Computed values

Formula  Symmetry  Functional  Remark  E_form [eV/atom]
Ti-Mo-Pt compound Ti4Mo3Pt  Pmmm  BEEF-vdW  doubtful: it includes the strain energy of another functional's geometry  -0.33
Zr-Cu-Cd compound ZrCu2Cd  Fm-3m  rMS-RPBEl  -  -0.19
niobium aluminum indium carbide Nb6Al2InC3  Cm  PET-MAD-S 1.6 (machine-learned potential)  -  -0.57
silver aluminum selenide AgAlSe2  Pmn2_1  HSE06  doubtful: it includes the strain energy of another functional's geometry  -0.66
strontium mercury copper arsenide SrHgCu2As2  P-3m1  r²SCAN+SOC  -  -0.38
zirconium titanium palladium silicide ZrTi2Pd3Si3  P3m1  LDA  doubtful: it includes the strain energy of another functional's geometry  -0.75
cesium lead chloride CsPbCl3  Cmcm  PBEsol  -  -1.56
KBC  P-6m2  r2SCAN  -  0.12
magnesium zinc tin arsenide MgZn3Sn4As8  P1  HSE06  -  -0.29
MgHg3Se3Te  P3m1  AM05  -  -0.49
Ti-Au-Zn compound TiAu2Zn  Fm-3m  PET-OMAD-S (machine-learned potential)  -  -0.39
Ta-Be-Nb compound Ta2BeNb3  R-3m  mBEEF  -  0.18
lanthanum indium silicide LaInSi  P6_3/mmc  PET-OMat-S (machine-learned potential)  -  -0.48
cadmium mercury zinc selenide CdHgZn2Se4  P-42m  PBEsol  -  -0.51
SnMoS2Se2  P-6m2  LDA  -  -0.40
AgMg2GaSe4  I-42m  PBEsol  -  -0.81
W-Mo-Cr compound WMo2Cr  P4/mmm  RPA@r²SCAN  -  0.07
Ti-Mo-Al compound Ti3MoAl2  P-3m1  r2SCAN  -  -0.43
barium iron cobalt phosphide BaFeCoP2  I-4m2  rMS-RPBEl  -  -0.78
Hf2N2Se  Immm  WC  doubtful: it includes the strain energy of another functional's geometry  -1.66
Ca-Cu-In compound CaCu2In  Fm-3m  PBEsol  -  -0.13
La2Mn4Al3GaC2  I4mm  r2SCAN  -  -0.32
In5GaN2Bi4  C2  r2SCAN  -  0.10
Na3SbSe4  I-42m  PET-OMAD-S (machine-learned potential)  -  -0.63